InGaZnO4 (amorphous, 6.9 surface OH per nm²), Zn atom (in C2H5Zn; bonded to C, and to 2 O of the surface) of the adsorbed product of the step O-H* + ZnEt2 → O-ZnEt* + C2H6, coverage = 0.86/nm2; HSE06 ΔSCF on r²SCAN+rVV10 geometries (remark: not checked against measurements; one small patch, and a learned potential made the glass; the surface is metastable, as it has a lower form; the product may have lower forms); core-level Zn 2p3/2 binding-energy shift (relative to Zn bonded to 2 C in gaseous ZnEt2): -1.46 eV
bare w-ZnO(10-10), surface Zn atom (bonded to 3 O, and to Cl of the adsorbate; level with the adsorbate-free surface's top heavy atom; one of 2 alike) beside the adsorbed product of the step MoO2Cl2 → MoO2Cl* + Cl*, coverage = 0.75/nm2; PBEsol ΔSCF on r²SCAN+rVV10 geometries (remark: its lab check passed, but had no case like this; the product may have lower forms); Zn 2p3/2 CLS relative to the substrate component: 0.82 eV
p(2×1)-O/Mo(110) (0.5 ML, threefold hollow), Zn atom (in C2H5Zn; bonded to C, and to 3 Mo of the surface) of reacted ZnEt2 (split into C2H5Zn (on Mo) and C2H5 (on Mo)), coverage = 0.89/nm2; RPBE ΔSCF on r²SCAN+rVV10 geometries (remark: not checked against measurements; other products may be lower); core-level Zn 2p3/2 binding-energy shift (relative to Zn bonded to 2 C in gaseous ZnEt2, after adding the adsorbate-free surface's work function): -1.98 eV
NiSi(010) (clean surface, Pnma indexing, b = shortest axis), Zn atom (in C2H5Zn; bonded to C, and to 2 Si and 2 Ni of the surface) of reacted ZnEt2 (split into C2H5Zn (on Ni and Si) and C2H5 (on Si)), coverage = 0.44/nm2; PBEsol ΔSCF on r²SCAN+rVV10 geometries (remark: not checked against measurements; the thin slab distorts; the surface is metastable, as it has a lower form; other products may be lower); core-level Zn 2p3/2 binding-energy shift (relative to Zn bonded to 2 C in gaseous ZnEt2, after adding the adsorbate-free surface's work function): -2.37 eV
clean NiAl(110) slab, Zn atom (bonded to 2 C, and to 2 Al of the surface) of intact adsorbed ZnMe2, coverage = 1.08/nm2; PBEsol ΔSCF on r²SCAN+rVV10 geometries (remark: not checked against measurements; at best metastable, as a reacted form is lower); core-level Zn 2p3/2 binding-energy shift (relative to Zn bonded to 2 C in gaseous ZnMe2, after adding the adsorbate-free surface's work function): -2.62 eV
Si-terminated bare CoSi2(111) surface (outermost trilayer Si-Co-Si), Zn atom (in C2H5Zn; bonded to C, and to 3 Si and 2 Co of the surface) of reacted ZnEt2 (split into C2H5Zn (on Co and Si) and C2H5 (on Si)), coverage = 0.91/nm2; PBEsol ΔSCF on r²SCAN+rVV10 geometries (remark: not checked against measurements; other products may be lower); core-level Zn 2p3/2 binding-energy shift (relative to Zn bonded to 2 C in gaseous ZnEt2, after adding the adsorbate-free surface's work function): -2.25 eV
bare Ir(111), Zn atom (in CH3Zn; bonded to C, and to 3 Ir of the surface) of reacted ZnMe2 (split into CH3Zn (on Ir) and CH3 (on Ir)), coverage 0.98 per nm²; PBEsol ΔSCF on r²SCAN+rVV10 geometries (remark: not checked against measurements; other products may be lower); core-level Zn 2p3/2 binding-energy shift (relative to Zn bonded to 2 C in gaseous ZnMe2, after adding the adsorbate-free surface's work function): -2.24 eV
bare (0001) surface of α-Al2O3, Zn atom (in CH3Zn; bonded to C, and to 2 O of the surface) of reacted ZnMe2 (split into CH3Zn (on O) and CH3 (on Al)), coverage = 0.73/nm2; HSE06 ΔSCF on r²SCAN+rVV10 geometries (remark: not checked against measurements; other products may be lower); core-level Zn 2p3/2 binding-energy shift (relative to Zn bonded to 2 C in gaseous ZnMe2): -2.21 eV